First-principles data

Q: What does SCAN give for Li2ZnSnS4 in Pmn2_1 (remark: doubtful: it includes the strain energy of another functional's geometry)?
A: The formation energy is -1.04 eV per atom.